DFT results

* (111) twin boundary in MnP-type NiSi with interstitial boron, GB solute coverage = 0.88 atoms nm⁻²: RPBE (remark: not checked against measurements) segregation energy at the most favorable site relative to the corresponding bulk NiSi site, negative if segregating -1.56 eV